DFT results

1. gallium nitride (GaN), Mn–F complex (Mn_Ga–F_N), charge +2, spin 2, about Cs symmetry, nucleus: Ga with 4 N at 1.93 to 1.95 Å, 3.25 Å from the atom with the most spin, mean of 2 alike: DD-PBE0 on HSE06 geometries ⁶⁹Ga quadrupole coupling constant -6.86 MHz, spin density integrated over the atom's Voronoi cell 0.013 electrons